{"compound": "clean m-ZrO2(-111)", "system": "surface Zr atom (bonded to H and 6 O; 0.8 Å below the adsorbate-free surface's top heavy atom) beside reacted SiH4 (split into SiH3 (on O) and H (on Zr)), adsorbed at a surface density of 0.75 × 10¹⁴ per cm²", "method": "HSE06 ΔSCF on r²SCAN+rVV10 geometries", "remark": "its lab check passed, but had no case like this; other products may be lower; less sure for a transition metal in a compound", "Zr 3d5/2 chemical shift referenced to the substrate's own Zr 3d5/2 line [eV]": -0.61}
{"compound": "CH3-functionalized a-SiO2 with 4.1 Si-CH3 sites per nm²", "system": "Zr atom (in a molecule with no bond to the surface; bonded to 3 N and 5 C) of intact adsorbed ZrCp(NMe2)3, adsorbed at a surface density of 0.69 × 10¹⁴ per cm²", "method": "PBEsol ΔSCF on r²SCAN+rVV10 geometries", "remark": "not checked against measurements; one small patch, and a learned potential made the glass; less sure for a transition metal in a compound", "core-level Zr 3d5/2 binding-energy shift (relative to Zr bonded to 3 N and 5 C in gaseous ZrCp(NMe2)3) [eV]": -0.73}